Simulation summary

Within HSE06-D3(BJ)//r²SCAN+rVV10, the reaction C3H7* → H* + C3H6(g) (β-hydride elimination; the group's β H atom goes to a surface Ge atom that is two bonds from its site) at the two atoms of one dimer (Ge-C3H7 and Ge-H) on otherwise clean Si(001)-2×1 with a top layer of Ge (computational cell spanning 2.36 nm^2) (remark: its k-points omit Γ, so the gap may be too wide) is found to have a theoretical initial band gap E_g of the thin slab with its surface states of 1.29 eV, an energy of the slab's highest occupied state with respect to vacuum prior to reaction of -5.36 eV, a slab LUMO energy relative to vacuum before the reaction step of -4.07 eV and a theoretical thin-slab band gap including surface states at the transition state of 1.13 eV.
The etch step F2(g) → F (on a further Si and a further Si) + F (on the site's neighbour Si), with the surface's Si-Si parted (the first reaction of F2 near the Si-Si dimer bond of (*Si)2(*SiH)SiH; biaxially strained by -2%) on Si(100)-(2×1), with one H on each dimer atom (1.14 nm² cell) was studied in HSE06-D3(BJ)//r²SCAN+rVV10 (remark: its k-points omit Γ, so the gap may be too wide), where its theoretical energy gap E_g of the thin slab with its surface states prior to the reaction equals 2.11 eV, its energy of the highest occupied state of the initial slab, referenced to vacuum equals -5.29 eV, its lowest unoccupied level of the slab relative to the vacuum level before reaction equals -3.18 eV and its theoretical electronic band gap of the product-adsorbed thin slab, with surface states included equals 1.56 eV.
Within HSE06-D3(BJ)//r²SCAN+rVV10, the etch step COF2(g) → COF (on 1 Ge) + F (on 1 Ge) (COF2 breaking its C-F bond) on bare Ge(111), with adatoms and rest atoms (2×2) (lateral cell size: 1.66 nm²) (remark: its k-points omit Γ, so the gap may be too wide) is found to have a theoretical energy gap E_g of the thin slab with its surface states prior to the reaction of 0.86 eV, an energy of the highest occupied state of the initial slab, referenced to vacuum of -4.87 eV and a lowest unoccupied level of the slab relative to the vacuum level before reaction of -4.01 eV.
Within HSE06-D3(BJ)//r²SCAN+rVV10, the reaction O-AlH2(NEtMe2)* + H2O → O-AlH(OH)(NEtMe2)* + H2 (co-reactant's ligand exchange; following O-H* + AlH3(NEtMe2) → O-AlH2(NEtMe2)* + H2; the grafted Al is bonded to one O of the surface) on α-cristobalite SiO₂(101) with a single-silanol surface concentration of 4.9 × 10¹⁴ cm⁻² (computational cell spanning 1.63 nm^2) is found to have a theoretical initial band gap E_g of the thin slab with its surface states of 6.37 eV, an energy of the slab's highest occupied state with respect to vacuum prior to reaction of -7.17 eV, a slab LUMO energy relative to vacuum before the reaction step of -0.80 eV, a theoretical thin-slab band gap including surface states at the transition state of 6.40 eV, a theoretical thin-slab band gap including surface states after the reaction and removal of any gaseous product of 6.69 eV and a vacuum-referenced highest occupied level of the reacted slab once any volatile product has desorbed of -7.39 eV.
Within HSE06-D3(BJ)//r²SCAN+rVV10, the etch step (*O)Si(OH)3 + H2O(g) → *OH + Si(OH)4(g) (H2O breaking the last Si-O back bond; once the site has reacted with 2 H2O) on amorphous Si₂N₂O surface with 1.7 NH₂/nm², 3.4 OH/nm² and 3.4 NH/nm² (at the Si atom initially coordinated to four O atoms at 1.62, 1.63, 1.63 and 1.68 Å, breaking the 1.68 Å bond, 1.18 nm² supercell) (remark: its edge-sharing tetrahedra may be unusually reactive; one patch of a glass that a learned potential made; one site of one small amorphous model; the product has a lower form; the surface is metastable, as it has a lower form) is found to have a theoretical thin-slab band gap including surface states after the reaction step and removal of any gaseous product of 4.97 eV, a vacuum-referenced energy of the slab's highest occupied state after reaction and desorption of any volatile product of -5.82 eV and a slab LUMO energy vs. vacuum after reaction, with any gas-phase product removed of -0.85 eV.
The etch step (*N)SiF3 + CF4(g) → *N(CF3) + SiF4(g) (CF4 breaking the last Si-N back bond; once the site has reacted with 2 HF) on F/NH-terminated a-Si₃N₄ (4.3 F/nm², 4.3 NH/nm²) (initial coordination shell of the reacting Si: 3 F at 1.57, 1.58 and 1.58 Å plus 1 N at 1.67 Å, scissile bond 1.67 Å, supercell area 1.16 nm²) was studied in HSE06-D3(BJ)//r²SCAN+rVV10 (remark: a structure isn't fully relaxed; its electronic state is in doubt; one patch of a glass that a learned potential made; one site of one small amorphous model; the surface is metastable, as it has a lower form), where its theoretical band gap of the thin slab at the transition state, including surface states equals 0.52 eV.
The reaction O-H* + O-AlMe(OiPr)* → (O)2Al(OiPr)* + CH4 (later ligand exchange; following O-H* + AlMe2(OiPr) → O-AlMe(OiPr)* + CH4; the grafted Al is bonded to two O and one OH of the surface) on hydroxylated m-HfO₂(001) surface with 7.6 nm⁻² of bridging OH (computational cell spanning 1.06 nm^2) was studied in HSE06-D3(BJ)//r²SCAN+rVV10, where its theoretical initial band gap E_g of the thin slab with its surface states equals 5.29 eV, its energy of the slab's highest occupied state with respect to vacuum prior to reaction equals -7.13 eV, its slab LUMO energy relative to vacuum before the reaction step equals -1.83 eV, its theoretical thin-slab band gap including surface states at the transition state equals 5.90 eV, its theoretical thin-slab band gap including surface states after the reaction and removal of any gaseous product equals 5.91 eV and its vacuum-referenced highest occupied level of the reacted slab once any volatile product has desorbed equals -7.34 eV.
The etch step *Al + *OH + HCl(g) → *Al-Cl + H2O(g) (HCl turning OH into H2O) on slab of AlN(0001) with H₂O on one quarter of the topmost Al atoms and OH on all the others (lateral cell size: 1.00 nm²) was studied in HSE06-D3(BJ)//r²SCAN+rVV10 (remark: one edge is a state of the slab's back; the polar slab has an unscreened field; the surface is metastable, as it has a lower form), where its theoretical energy gap E_g of the thin slab with its surface states prior to the reaction equals 4.01 eV, its energy of the highest occupied state of the initial slab, referenced to vacuum equals -7.56 eV and its lowest unoccupied level of the slab relative to the vacuum level before reaction equals -3.55 eV.